Simulation summary

## NbHfO4 (space group P-4m2), [001] axis strained uniaxially by -1%
PBE results
theoretical band gap: 0.00 eV

## AlGa2As3 (space group P3m1), [11-20] axis strained uniaxially by +2%
HSE06 results
theoretical smallest direct gap: 1.443 eV

## Ga3AlO6 (space group Cm)
PBE results
hole mass (harmonic mean over directions): 4.032 m_e

## VSiC2 (space group P63mc)
PET-OMat-S (machine-learned potential) results
bulk modulus: 194 GPa

## Al4Ta3C6 (space group R-3m)
PBEsol results
bulk modulus: 233 GPa

## In2CdSnO4 (space group P4mm)
rVV10 results
volume: 18.1 Å³ per atom

## Hf4SO7 (space group P1), [010] axis strained uniaxially by -1%
LDA results
theoretical band gap: 3.17 eV

## Fe13Sn3 (space group Pm-3m), at 5 GPa
PBEsol results
lattice constant a: 5.799 Å
density: 9.215 g/cm³
mean distance to the nearest neighbour: 2.446 Å
shortest distance from Sn to its first shell of neighbours: 2.558 Å
longest distance from Sn to its first shell of neighbours: 2.558 Å
change in volume: -2.779 %